## La2PTe (space group No. 160)
r2SCAN+rVV10 results
width of hyperbolic range: 0.42 eV
mean interband ε2 from 800 to 2500 nm: 5.6

## Zr3Hf (space group No. 59)
DFT (r2SCAN) results
width of hyperbolic range: 0.00 eV
mean interband ε2 from 800 to 2500 nm: 42

## Al2GaNi5 (space group No. 65)
DFT (r2SCAN) results
width of hyperbolic range: 0.00 eV
mean interband ε2 from 800 to 2500 nm: 44

## ZnMgLaCa (space group No. 99)
DFT (r2SCAN) results
width of hyperbolic range: 0.00 eV
mean interband ε2 from 800 to 2500 nm: 40

## LaAuZn3 (space group I4mm)
DFT (r2SCAN) results
width of hyperbolic range: 0.00 eV
mean interband ε2 from 800 to 2500 nm: 46

## Mg3In3Sn2 (space group Pmmm)
DFT (r2SCAN) results
width of hyperbolic range: 0.00 eV
mean interband ε2 from 800 to 2500 nm: 62

## RuTa3 (space group No. 71)
DFT (r2SCAN) results
width of hyperbolic range: 0.00 eV
mean interband ε2 from 800 to 2500 nm: 46

## PdMoHf4 (space group No. 123)
DFT (r2SCAN) results
width of hyperbolic range: 0.00 eV
mean interband ε2 from 800 to 2500 nm: 42